Calculated properties

thermal ALD of NiSi2 on Si-terminated NiSi2(111) from Ni(PF3)4, then Si2H6 (doses: 10 Pa for 2 s then 100 Pa for 10 s, with 5 s purges) was studied in a mean-field microkinetic model on RPBE//rev-vdW-DF2 (worse than guessing on published processes) (remark: this model missed its lab check; no growth of NiSi2; that may be false, as this functional puts deposition too far uphill), where its net Ni atom uptake per ALD cycle at 100 °C equals 0.00 atoms/nm², its net Si atom uptake per ALD cycle at 100 °C equals 0.00 atoms/nm², its net Ni atom uptake per ALD cycle at 200 °C equals 0.00 atoms/nm², its net Si atom uptake per ALD cycle at 200 °C equals 0.00 atoms/nm², its net Ni atom uptake per ALD cycle at 300 °C equals 0.00 atoms/nm² and its net Si atom uptake per ALD cycle at 300 °C equals 0.00 atoms/nm².

thermal ALD of Ni2Si on Ni-terminated δ-Ni2Si(100) (axes b < a < c) from Ni(CH2CHCH2)Cp, then SiHCl3, then H2 (doses: 10 Pa for 2 s then 100 Pa for 10 s then 100 Pa for 10 s, with 5 s purges) was studied in a mean-field microkinetic model on r2SCAN+rVV10//rev-vdW-DF2 (worse than guessing on published processes) (remark: this model missed its lab check; growth from the precursor alone may be false; the precursor already loosens a ligand as it lands; the model has no sink for the precursor's carbon, so any that stays limits growth; some by-products' volatility is assumed; self-limited growth; the cycles swing, perhaps falsely, and their mean is taken), where its net Ni atom uptake per ALD cycle at 200 °C equals 3.6 atoms/nm² and its net Si atom uptake per ALD cycle at 200 °C equals 1.8 atoms/nm².